Relaxed structures from a DFT study of interstitial As at the perfect 60° dislocation in Si (Fd-3m)

They can include metastable forms and reference structures, such as a clean host or a free molecule. Learned potentials proposed many of the starting structures, and made any amorphous part.

The defect in the dipole's cell (AsSi576, charge -1), relaxed in r2SCAN:
577
Lattice="18.2425 -18.9558 -1.0481 21.6862 18.9558 0.6063 0 0 15.3992" pbc="T T T"
Si 23.87 -0.415 -0.175
Si 17.63 -2.761 -0.061
Si 26.013 0.439 -0.132
Si 19.818 -16.197 0.009
Si 22.104 -15.404 0.022
Si 15.481 -3.598 0.006
Si 22.11 -3.562 -0.027
Si 24.322 -2.757 -0.002
Si 15.485 -15.412 0.063
Si 15.639 -13.067 0.132
Si 22.267 -13.037 0.072
Si 24.54 -12.28 0.114
Si 17.843 -12.242 0.087
Si 17.89 -9.885 0.106
Si 24.585 -9.89 0.113
Si 20.1 -9.084 0.083
Si 13.499 -6.836 0.142
Si 20.05 -6.721 0.053
Si 26.832 -6.686 0.137
Si 15.64 -5.951 0.086
Si 22.261 -5.928 0.055
Si 11.299 -3.184 0.141
Si 13.535 -9.154 0.171
Si 26.838 -9.099 0.176
Si 29.089 -5.843 0.237
Si 29.144 -3.428 0.216
Si 11.336 -9.89 0.334
Si 10.894 -0.935 0.329
Si 31.528 -2.632 0.398
Si 9.126 -6.151 0.473
Si 38.802 -0.418 0.517
Si 6.911 -6.795 0.589
Si 9.144 -3.864 0.582
Si 32.383 -0.329 0.559
Si 34.606 0.43 0.588
Si 34.956 2.766 0.728
Si 4.99 -2.745 0.751
Si 30.797 3.83 0.919
Si 33.02 6.76 0.876
Si 5.436 -0.41 0.968
Si 7.71 0.308 1.037
Si 1.149 0.416 0.973
Si 30.804 6.117 0.991
Si 8.398 2.618 1.133
Si 28.596 9.852 1.117
Si 28.677 3.036 1.246
Si 26.459 6.757 1.243
Si 10.84 3.286 1.34
Si 10.838 5.74 1.297
Si 24.297 5.925 1.344
Si 13.084 9.054 1.32
Si 26.406 9.09 1.256
Si 24.299 13.072 1.335
Si 24.455 3.57 1.404
Si 17.672 5.914 1.421
Si 13.091 6.63 1.358
Si 19.883 6.714 1.41
Si 19.832 9.078 1.389
Si 15.339 9.863 1.374
Si 22.042 9.885 1.352
Si 22.091 12.245 1.385
Si 15.383 12.258 1.382
Si 17.656 13.028 1.415
Si 24.456 15.423 1.414
Si 15.62 2.724 1.488
Si 22.306 2.741 1.511
Si 17.827 3.548 1.499
Si 17.83 15.398 1.472
Si 20.115 16.198 1.475
Si 29.143 0.803 1.595
Si 13.975 -0.459 1.672
Si 20.541 -0.414 1.717
Si 16.113 0.387 1.658
Si 22.719 0.398 1.72
Si 18.756 -15.395 1.948
Si 18.758 -3.567 1.883
Si 14.377 -2.809 1.925
Si 20.941 -2.762 1.872
Si 27.157 -0.324 1.859
Si 16.521 -16.229 1.971
Si 18.927 -13.036 2.003
Si 21.165 -12.238 1.999
Si 21.216 -9.871 2.009
Si 16.797 -9.093 2.037
Si 23.454 -9.086 2.028
Si 16.739 -6.741 2.013
Si 23.416 -6.706 1.994
Si 18.923 -5.927 1.97
Si 25.651 -5.9 2.035
Si 12.366 -3.909 2.045
Si 25.548 -3.516 1.958
Si 27.794 -2.645 2.027
Si 14.584 -12.251 2.069
Si 14.614 -9.917 2.094
Si 27.972 -9.934 2.121
Si 12.434 -6.191 2.12
Si 30.236 -6.667 2.17
Si 10.234 -9.166 2.296
Si 32.516 -5.894 2.265
Si 32.658 -3.507 2.3
Si 10.228 -6.866 2.36
Si 35.002 -2.756 2.367
Si 31.344 0.697 2.436
Si 5.864 -5.967 2.537
Si 8.126 -2.955 2.543
Si 35.569 -0.435 2.492
Si 37.813 0.384 2.481
Si 5.939 -3.64 2.641
Si 33.992 3.635 2.685
Si 10.848 -0.9 2.774
Si 31.797 2.962 2.788
Si 34.067 5.96 2.776
Si 2.191 -0.391 2.9
Si 4.479 0.407 2.937
Si 8.569 -0.672 2.957
Si 4.95 2.743 2.995
Si 29.711 6.827 2.957
Si 29.693 9.129 3.02
Si 7.297 3.462 3.061
Si 7.416 5.852 3.096
Si 27.651 3.695 3.248
Si 27.548 6.024 3.173
Si 9.706 6.591 3.202
Si 11.967 9.873 3.242
Si 25.315 9.915 3.176
Si 25.347 12.248 3.233
Si 12.146 2.622 3.32
Si 14.281 5.875 3.303
Si 21.004 5.919 3.335
Si 16.514 6.693 3.334
Si 23.188 6.733 3.266
Si 16.476 9.073 3.306
Si 23.133 9.087 3.263
Si 18.714 9.866 3.314
Si 18.766 12.235 3.334
Si 21.005 13.043 3.318
Si 18.986 2.749 3.443
Si 25.552 2.794 3.352
Si 14.392 3.492 3.377
Si 21.169 3.559 3.415
Si 21.186 15.402 3.388
Si 23.431 16.23 3.365
Si 12.691 0.304 3.501
Si 17.219 -0.423 3.624
Si 19.381 0.402 3.611
Si 23.881 -0.401 3.694
Si 26.028 0.479 3.698
Si 22.108 -3.557 3.821
Si 17.636 -2.765 3.797
Si 24.322 -2.745 3.847
Si 19.821 -16.193 3.864
Si 15.48 -15.427 3.912
Si 22.103 -15.393 3.874
Si 22.27 -13.028 3.923
Si 17.842 -12.249 3.939
Si 20.099 -9.085 3.933
Si 20.048 -6.72 3.901
Si 15.641 -5.954 3.942
Si 22.26 -5.924 3.904
Si 15.49 -3.6 3.852
Si 11.223 -3 3.855
Si 15.633 -13.073 3.975
Si 24.543 -12.267 3.962
Si 17.888 -9.889 3.956
Si 24.591 -9.875 3.962
Si 26.848 -9.079 4.024
Si 13.513 -6.869 4.048
Si 26.841 -6.654 3.984
Si 29.093 -3.322 4.007
Si 13.544 -9.178 4.052
Si 29.097 -5.774 4.05
Si 11.338 -9.898 4.192
Si 31.536 -2.653 4.215
Si 9.136 -6.098 4.312
Si 32.178 -0.335 4.331
Si 6.921 -6.755 4.433
Si 9.138 -3.799 4.408
Si 38.83 -0.428 4.394
Si 34.481 0.402 4.383
Si 5.016 -2.747 4.615
Si 34.944 2.739 4.577
Si 33.017 6.752 4.733
Si 1.149 0.42 4.831
Si 30.81 3.801 4.767
Si 30.802 6.096 4.847
Si 5.536 -0.422 4.858
Si 7.881 0.287 4.975
Si 8.432 2.623 4.995
Si 28.597 9.893 4.966
Si 26.422 6.853 5.062
Si 26.392 9.165 5.086
Si 28.709 2.991 5.217
Si 10.856 3.294 5.201
Si 10.846 5.743 5.155
Si 24.284 5.961 5.187
Si 13.099 6.626 5.217
Si 13.091 9.045 5.182
Si 19.83 9.079 5.236
Si 15.345 9.855 5.231
Si 22.037 9.901 5.188
Si 15.393 12.246 5.24
Si 22.09 12.257 5.229
Si 24.305 13.071 5.181
Si 15.605 2.724 5.333
Si 17.816 3.544 5.346
Si 24.433 3.608 5.251
Si 17.666 5.912 5.27
Si 19.877 6.713 5.256
Si 17.665 13.018 5.27
Si 17.842 15.384 5.329
Si 24.472 15.424 5.27
Si 20.123 16.189 5.332
Si 22.291 2.758 5.352
Si 13.846 -0.502 5.497
Si 16.012 0.378 5.495
Si 20.526 -0.412 5.554
Si 27.243 -0.316 5.607
Si 22.679 0.412 5.552
Si 18.762 -3.57 5.736
Si 20.942 -2.758 5.723
Si 16.513 -16.23 5.825
Si 18.754 -15.399 5.803
Si 23.417 -6.702 5.844
Si 18.929 -5.929 5.822
Si 12.295 -3.736 5.809
Si 25.542 -3.502 5.809
Si 14.382 -2.81 5.765
Si 18.924 -13.039 5.857
Si 14.591 -12.274 5.923
Si 21.164 -12.238 5.852
Si 21.216 -9.87 5.861
Si 16.799 -9.094 5.889
Si 23.455 -9.082 5.879
Si 16.746 -6.74 5.864
Si 12.388 -6.061 5.937
Si 25.652 -5.886 5.886
Si 27.788 -2.63 5.868
Si 14.628 -9.948 5.954
Si 27.974 -9.917 5.97
Si 30.228 -6.613 6.008
Si 10.238 -9.141 6.138
Si 32.52 -5.877 6.109
Si 10.221 -6.839 6.201
Si 32.643 -3.489 6.155
Si 34.991 -2.757 6.209
Si 35.495 -0.425 6.307
Si 37.772 0.386 6.316
Si 31.365 0.654 6.273
Si 29.074 0.917 6.321
Si 5.882 -5.952 6.396
Si 8.189 -2.949 6.417
Si 5.984 -3.624 6.507
Si 33.996 3.625 6.537
Si 31.807 2.942 6.634
Si 34.07 5.951 6.627
Si 2.178 -0.395 6.741
Si 4.444 0.416 6.752
Si 4.951 2.749 6.839
Si 29.702 6.857 6.792
Si 8.774 -0.726 6.915
Si 7.298 3.479 6.903
Si 7.417 5.866 6.942
Si 29.698 9.156 6.86
Si 27.563 3.9 7.022
Si 27.493 6.183 6.992
Si 25.313 9.94 7.033
Si 9.707 6.604 7.05
Si 23.167 6.784 7.095
Si 23.124 9.125 7.103
Si 11.963 9.905 7.082
Si 25.356 12.269 7.088
Si 12.153 2.591 7.181
Si 25.541 2.817 7.161
Si 14.394 3.48 7.235
Si 14.284 5.863 7.161
Si 21 5.926 7.184
Si 16.516 6.687 7.19
Si 16.479 9.067 7.163
Si 18.717 9.861 7.169
Si 18.768 12.229 7.191
Si 21.008 13.032 7.175
Si 21.184 15.391 7.245
Si 23.423 16.222 7.213
Si 18.98 2.753 7.288
Si 21.158 3.562 7.262
Si 17.219 -0.417 7.448
Si 12.757 0.279 7.427
Si 25.939 0.462 7.372
Si 23.814 -0.391 7.503
Si 19.391 0.408 7.454
Si 17.632 -2.758 7.643
Si 19.822 -16.199 7.717
Si 22.108 -15.401 7.727
Si 15.482 -3.595 7.709
Si 22.11 -3.551 7.671
Si 24.317 -2.726 7.695
Si 15.473 -15.432 7.771
Si 15.63 -13.081 7.836
Si 22.273 -13.032 7.775
Si 24.547 -12.268 7.815
Si 17.837 -12.249 7.791
Si 17.887 -9.889 7.808
Si 24.594 -9.872 7.814
Si 20.099 -9.083 7.785
Si 13.5 -6.831 7.843
Si 20.05 -6.719 7.754
Si 26.843 -6.641 7.835
Si 15.642 -5.948 7.788
Si 22.261 -5.918 7.755
Si 11.302 -3.177 7.842
Si 13.538 -9.149 7.871
Si 26.85 -9.07 7.875
Si 29.093 -5.744 7.906
Si 29.087 -3.282 7.869
Si 11.339 -9.879 8.034
Si 10.896 -0.93 8.031
Si 31.532 -2.628 8.071
Si 9.129 -6.138 8.176
Si 38.8 -0.422 8.241
Si 32.193 -0.315 8.214
Si 34.481 0.396 8.249
Si 6.914 -6.776 8.292
Si 9.147 -3.854 8.284
Si 34.939 2.73 8.432
Si 4.993 -2.747 8.454
Si 30.782 3.845 8.578
Si 33.018 6.771 8.571
Si 5.441 -0.412 8.671
Si 7.715 0.309 8.739
Si 1.15 0.413 8.687
Si 30.802 6.132 8.679
Si 29.004 0.936 8.764
Si 8.401 2.619 8.834
Si 28.595 9.876 8.822
Si 28.608 3.192 8.933
Si 26.402 6.884 8.935
Si 10.843 3.288 9.041
Si 24.384 3.693 9.016
Si 10.841 5.742 8.998
Si 24.255 6.019 9.006
Si 13.086 9.059 9.023
Si 26.381 9.185 8.952
Si 24.303 13.065 9.039
Si 17.675 5.915 9.125
Si 13.094 6.633 9.06
Si 19.885 6.715 9.112
Si 19.834 9.079 9.092
Si 15.342 9.864 9.08
Si 22.044 9.889 9.056
Si 22.093 12.245 9.089
Si 15.387 12.26 9.092
Si 17.662 13.025 9.121
Si 24.461 15.417 9.117
Si 15.624 2.724 9.191
Si 22.287 2.762 9.195
Si 17.829 3.549 9.202
Si 17.828 15.393 9.184
Si 20.116 16.192 9.184
Si 27.117 -0.26 9.306
Si 13.98 -0.457 9.377
Si 20.557 -0.396 9.422
Si 16.118 0.388 9.366
Si 22.739 0.423 9.439
Si 18.768 -3.56 9.584
Si 14.381 -2.806 9.628
Si 20.953 -2.746 9.576
Si 16.508 -16.234 9.679
Si 18.749 -15.397 9.651
Si 18.925 -13.037 9.704
Si 21.165 -12.235 9.699
Si 21.22 -9.866 9.709
Si 16.79 -9.097 9.737
Si 23.457 -9.074 9.728
Si 16.739 -6.743 9.713
Si 23.424 -6.691 9.692
Si 18.924 -5.922 9.671
Si 25.657 -5.87 9.736
Si 12.369 -3.905 9.746
Si 25.551 -3.479 9.654
Si 27.772 -2.557 9.722
Si 14.562 -12.267 9.766
Si 14.605 -9.929 9.793
Si 27.974 -9.921 9.817
Si 12.438 -6.186 9.82
Si 30.223 -6.614 9.856
Si 10.239 -9.153 9.996
Si 32.511 -5.867 9.964
Si 32.62 -3.474 10.018
Si 31.06 0.688 10.02
Si 10.234 -6.855 10.062
Si 34.972 -2.751 10.067
Si 5.865 -5.965 10.245
Si 8.127 -2.952 10.246
Si 35.467 -0.418 10.181
Si 37.749 0.385 10.176
Si 5.941 -3.639 10.346
Si 31.723 2.906 10.44
Si 33.93 3.598 10.367
Si 10.849 -0.9 10.476
Si 34.04 5.93 10.466
Si 2.197 -0.398 10.606
Si 4.484 0.405 10.639
Si 29.716 6.849 10.648
Si 8.572 -0.671 10.659
Si 4.955 2.743 10.697
Si 29.704 9.146 10.72
Si 7.301 3.465 10.761
Si 7.42 5.856 10.795
Si 27.513 6.179 10.837
Si 25.476 2.974 10.915
Si 27.57 3.899 10.888
Si 9.708 6.598 10.899
Si 11.961 9.905 10.928
Si 25.312 9.927 10.908
Si 12.15 2.623 11.021
Si 14.286 5.875 11.004
Si 21.004 5.922 11.041
Si 16.519 6.694 11.039
Si 23.185 6.742 10.979
Si 16.479 9.074 11.012
Si 23.132 9.093 10.974
Si 18.718 9.864 11.02
Si 18.768 12.233 11.042
Si 25.345 12.255 10.951
Si 21.01 13.035 11.028
Si 26.038 0.735 11.101
Si 18.993 2.75 11.147
Si 14.396 3.492 11.08
Si 21.174 3.563 11.119
Si 21.187 15.395 11.096
Si 23.434 16.221 11.071
Si 12.692 0.304 11.203
Si 17.234 -0.423 11.331
Si 19.4 0.405 11.322
Si 23.981 -0.332 11.399
Si 22.141 -3.522 11.523
Si 17.638 -2.768 11.498
Si 19.82 -16.194 11.561
Si 15.448 -15.428 11.608
Si 22.103 -15.394 11.571
Si 22.27 -13.028 11.621
Si 17.835 -12.247 11.636
Si 20.103 -9.075 11.631
Si 20.061 -6.706 11.599
Si 15.635 -5.963 11.642
Si 22.276 -5.9 11.603
Si 15.491 -3.606 11.553
Si 11.223 -3.001 11.556
Si 24.364 -2.697 11.557
Si 15.623 -13.074 11.671
Si 24.543 -12.267 11.66
Si 17.889 -9.885 11.654
Si 24.591 -9.875 11.66
Si 26.847 -9.077 11.721
Si 13.506 -6.885 11.747
Si 26.839 -6.653 11.68
Si 29.064 -3.299 11.713
Si 13.525 -9.2 11.75
Si 29.084 -5.755 11.751
Si 11.317 -9.936 11.886
Si 31.481 -2.623 11.935
Si 28.262 0.662 11.921
Si 9.136 -6.099 12.015
Si 31.983 -0.273 11.992
Si 6.922 -6.761 12.138
Si 9.138 -3.8 12.11
Si 38.804 -0.424 12.076
Si 34.357 0.42 12.077
Si 5.017 -2.748 12.318
Si 34.901 2.739 12.269
Si 30.696 3.69 12.419
Si 32.974 6.702 12.423
Si 1.134 0.421 12.52
Si 30.757 6.009 12.528
Si 5.54 -0.424 12.56
Si 7.883 0.287 12.676
Si 8.434 2.624 12.694
Si 28.557 2.856 12.699
Si 28.6 9.886 12.671
Si 26.435 6.838 12.806
Si 26.397 9.153 12.816
Si 10.857 3.296 12.899
Si 24.449 3.594 12.944
Si 10.847 5.745 12.851
Si 24.294 5.948 12.897
Si 13.097 6.634 12.909
Si 13.086 9.058 12.87
Si 19.833 9.075 12.943
Si 15.34 9.866 12.929
Si 22.045 9.884 12.909
Si 22.094 12.244 12.941
Si 15.382 12.262 12.941
Si 24.307 13.064 12.9
Si 15.611 2.723 13.036
Si 17.671 5.909 12.975
Si 19.884 6.71 12.966
Si 17.657 13.026 12.97
Si 17.823 15.394 13.03
Si 24.474 15.418 12.978
Si 20.11 16.192 13.029
Si 22.304 2.762 13.058
Si 17.826 3.541 13.052
Si 13.847 -0.506 13.196
Si 16.014 0.375 13.195
Si 20.576 -0.405 13.26
Si 22.744 0.423 13.263
Si 18.771 -3.567 13.435
Si 20.954 -2.754 13.424
Si 16.503 -16.225 13.512
Si 18.746 -15.398 13.494
Si 21.161 -12.241 13.548
Si 23.414 -6.712 13.542
Si 18.933 -5.926 13.52
Si 12.292 -3.746 13.508
Si 25.548 -3.533 13.517
Si 14.379 -2.816 13.463
Si 18.922 -13.038 13.551
Si 14.581 -12.277 13.62
Si 21.213 -9.873 13.557
Si 16.797 -9.095 13.586
Si 23.451 -9.091 13.577
Si 16.748 -6.74 13.562
Si 12.382 -6.073 13.635
Si 25.647 -5.911 13.587
Si 14.623 -9.952 13.651
Si 27.972 -9.923 13.666
Si 30.219 -6.626 13.704
Si 27.82 -2.778 13.668
Si 10.23 -9.165 13.835
Si 32.502 -5.862 13.809
Si 27.583 -0.448 13.787
Si 10.217 -6.859 13.898
Si 32.626 -3.466 13.861
Si 34.974 -2.738 13.91
Si 35.466 -0.403 13.977
Si 37.752 0.394 13.996
Si 5.881 -5.959 14.098
Si 8.187 -2.952 14.118
Si 31.438 0.676 14.084
Si 5.983 -3.629 14.209
Si 33.954 3.617 14.232
Si 31.738 2.969 14.333
Si 34.057 5.942 14.321
Si 2.172 -0.391 14.429
Si 4.441 0.417 14.445
Si 4.95 2.748 14.536
Si 29.706 6.807 14.486
Si 8.771 -0.728 14.616
Si 7.298 3.478 14.6
Si 7.416 5.864 14.639
Si 29.693 9.115 14.557
Si 27.627 3.69 14.692
Si 27.538 6.017 14.682
Si 9.706 6.601 14.747
Si 23.196 6.734 14.829
Si 23.139 9.088 14.822
Si 11.962 9.901 14.775
Si 25.325 9.912 14.762
Si 25.361 12.249 14.804
Si 12.151 2.59 14.878
Si 25.55 2.761 14.881
Si 14.391 3.481 14.931
Si 14.28 5.866 14.855
Si 21.012 5.919 14.893
Si 16.513 6.688 14.886
Si 16.475 9.069 14.858
Si 18.713 9.862 14.867
Si 18.764 12.231 14.888
Si 21.004 13.033 14.874
Si 21.18 15.393 14.938
Si 23.418 16.227 14.91
As 29.555 -0.298 14.995
Si 18.995 2.749 14.996
Si 21.179 3.558 14.974
Si 17.224 -0.419 15.142
Si 12.753 0.276 15.123
Si 19.4 0.401 15.146
